## alpha-Al2O3, vanadium atom occupying an Al lattice site
DD-RSH-CAM results
remark: less sure for a partly filled d or f shell; the host's gap may be too wide; this method missed its lab check
double donor level (+2/+1) above Ev: 1.75 eV
double donor level (+2/+1) below Ec: 8.23 eV
donor level (+1/0) above Ev: 3.24 eV
donor level (+1/0) below Ec: 6.74 eV
acceptor level (0/−1) above Ev: 6.22 eV
acceptor level (0/−1) below Ec: 3.76 eV

## bare W(110), MoOF4 adsorbed on a full inhibitor layer of butanethiol (bound by BuSH → C4H9* + S* + ½ H2; 2.7 per nm²), 1.48 nm² cell
transition-state theory on r2SCAN+rVV10 results
remark: not checked against measurements; the inhibitors move aside, over an unknown barrier; with estimated vibrations
Arrhenius parameter Ea of molecular desorption at 400 °C: 2.81 eV
log₁₀ of the Arrhenius prefactor for desorption of the intact molecule, in s⁻¹, at 400 °C: 18.5
log10 k_des (k_des in s⁻¹) for desorption of the intact molecule at 250 °C: -8.6
log10 k_des (k_des in s⁻¹) for desorption of the intact molecule at 400 °C: -2.5
log10 k_des (k_des in s⁻¹) for desorption of the intact molecule at 550 °C: 1.3

## methylated amorphous SiO2 (a model of SiOCH), with 2.8 Si-CH3 and 1.4 OH per nm², reaction O-H* + Ru(EtCp)(dmpd) → O-Ru(EtCp)* + Hdmpd (Ru(EtCp)(dmpd) = (2,4-dimethylpentadienyl)(ethylcyclopentadienyl)ruthenium) at a full inhibitor layer of butylphosphonic acid (bound by BuPO3H2 + OH* → PC4H10O3* + H2O; 0.7 per nm²), 1.45 nm² cell, gas at 10 Pa
transition-state theory on rev-vdW-DF2//r2SCAN+rVV10 results
remark: not checked against measurements; from a constrained structure, not a true saddle; one patch of a glass that a learned potential made; the slab may have a lower form; the top may be a constrained point on the way into the layer; with estimated vibrations
common logarithm of the forward reaction rate coefficient (per second, from the adsorbed state) at 250 °C: -6.8

## hexagonal La2O3, C_O, in its lowest form at each charge
HSE06 hybrid DFT results
remark: the supercell may bias an open shell's anisotropy; not checked against measurements
lowest eigenvalue of the elastic dipole tensor in charge state 0 (positive for lattice expansion): 4.4 eV
median of the three elastic dipole tensor eigenvalues for the defect with charge 0 (positive when the crystal tends to expand): 5.2 eV
highest principal component of the elastic dipole tensor, P_max (charge state 0, positive for expansion of the host): 7.8 eV

## polar Pca2₁ HfO2 containing Ga on 18.8% of cation sites together with compensating O-site vacancies on 4.69% of O sites, stress-free, one quasi-random Hf26Ga6O61 cell
GGA-PBEsol results
remark: not checked against measurements
K_VRH: 173 GPa
modulus of rigidity (Hill average): 80 GPa

## β-Ga2O3, Co_i
r2SCAN with HSE06 band edges results
remark: a lower state may be missing; an unsure finite-size correction
no-phonon line energy for electron trapping by the defect in charge state +3: 2.80 eV
reorganisation energy λ for electron capture by a centre of charge +3: 1.02 eV
emission FWHM at 300 K for electron capture in charge state +3: 0.63 eV

## gaseous V(iPr)Cl3, name: trichloro(isopropyl)vanadium
binary-encounter-Bethe (BEB) theory on Hartree-Fock orbitals with an ωB97M-V threshold results
remark: not checked against measurements; Hartree-Fock's electronic state may differ from DFT's
peak electron-impact TICS: 20.2 Å²
E(σ_max) for electron-impact ionization: 74 eV

## amorphous In-Ga-Zn oxide (In:Ga:Zn = 5:1:3), O atom (bonded to 4 In; 3.64 Å from the defect) at an O vacancy holding one H (charge +1; as H on metal; the missing O was bonded to 2 In and 2 Zn; nearest metals Zn at 1.7 Å, In at 2.5 Å, In at 2.7 Å, Zn at 2.8 Å and Ga at 3.1 Å)
r2SCAN meta-GGA results
remark: not checked against measurements; a learned potential made the glass; includes a lasting rearrangement of the glass; without the cell's charged background, about 0.2 eV higher per unit of positive charge; with the core hole its sign may differ
O 1s binding energy shift in the initial-state approximation, relative to the O mean in the pristine film: 0.22 eV
initial-state chemical shift of the O 1s XPS binding energy from the same atom's defect-free value: 0.24 eV

## Si-terminated HfSi(210) slab with SiBr2Cl2 adsorbed (bulk axes b < c < a)
r2SCAN+rVV10//rev-vdW-DF2 results
remark: the same calculation in rev-vdW-DF2 missed its lab check
adsorption energy, with more negative values meaning stronger binding: -0.84 eV
energy of formation from HCl(g), SiH4(g), HBr(g) and H2(g): -4.06 eV

## first transition state in the aqueous cleavage of the Si-N bond of Si(NH2)2F-NHSiH3 (a cluster model of silicon nitride) by acid hydrolysis with H3O⁺, 3 further explicit waters, etchant at 1 mol/L, associative path; at this point: Si-O forms
B3LYP-D4/C-PCM results
distance between the central Si and the leaving N: 1.684 angstrom
imaginary frequency magnitude: 66 1/cm
interatomic distance r(Si-O) for the developing bond: 2.846 angstrom
∠(forming bond, bond to LG): 80 degrees

## Al(N(CH3)2)2Cl adsorbed on the Al/Ni-terminated NiAl(110) surface
r2SCAN+rVV10//rev-vdW-DF2 results
remark: the same calculation in rev-vdW-DF2 missed its lab check
adsorption energy, with more negative values meaning stronger binding: -2.87 eV
formation energy with Al(s), CH4(g), NH3(g), HCl(g) and H2(g) as reference species: -0.23 eV

## In-Ga-Zn oxide (amorphous, 2:1:2 metal atomic ratio), In atom (bonded to 6 O at 2.08 to 2.50 Å), defect-free, quenched sample 3
r2SCAN meta-GGA results
remark: such values missed their lab check, which had only other elements; a learned potential made the glass
C_Q(¹¹⁵In): 211 MHz
η (EFG): 0.72

## amorphous InGaZnO4 of low density (4.75 g/cm³), Zn atom (neighbours O at 1.87, 1.90 and 1.95 Å; nearest metal Ga at 3.21 Å), defect-free, quenched sample 4
HSE06 ΔSCF on r2SCAN geometries results
remark: not checked against measurements; a learned potential made the glass
ΔEB(Zn 2p) with respect to the pristine-film Zn average: 0.46 eV

## W-decorated (11-22)[1-100] symmetric tilt grain boundary in hcp Ru, substituting for Ru, 1.06 solute atoms per nm²
PBEsol + Landauer transport results
remark: the same calculation in r2SCAN missed its lab check on pure metals' clean boundaries; may not be converged
change in specific resistance relative to the clean grain boundary: 0.038 fΩ m²
ASR (area-specific resistance): 0.431 fΩ m²
average electron reflection coefficient: 41.9 %
Landauer conductance divided by cross-sectional area: 0.9715 ×10¹⁵ S/m²

## gas-phase reaction Ca(OEt)2 → CaH(OEt) + MeCHO
ωB97M(2)//PBE0-D3(BJ) results
remark: not checked against measurements
reaction enthalpy at 298 K: 223.0 kJ/mol

## the reaction HCN* → CH* + N* on Si-terminated TaSi2(10-12)
rev-vdW-DF2 results
remark: this method missed its lab check
activation barrier relative to the adsorbed reactant: 0.87 eV
transition-state energy relative to the gas-phase reactant: -1.21 eV